{"compound": "monoclinic BiSbTe3", "space_group": "P2/m", "system": "sheet, 2 monolayers", "method": "HSE06@PBE", "calculated VBM–CBM gap [eV]": 0.70}
{"compound": "monoclinic Hf2ZrS2Se4", "space_group": "Cm", "method": "SevenNet-0+D3(BJ) (machine-learned potential)", "remark": "without LO-TO splitting", "highest phonon wavenumber at q = 0 (without LO–TO splitting) [1/cm]": 295}
{"compound": "rhombohedral indium gallium oxide (InGaO3)", "space_group": "R32", "system": "Hg_Ga center, site fraction 1/8", "method": "PBEsol", "remark": "doubtful", "total spin moment per cell [μB]": 1}
{"compound": "tetragonal titanium antimonide (TiSb2)", "space_group": "I4/mcm", "system": "(101) surface plane, slab thickness = 8.7 Å", "method": "r2SCAN", "DOS within ~0.2 eV of E_F [states/eV per atom]": 0.596}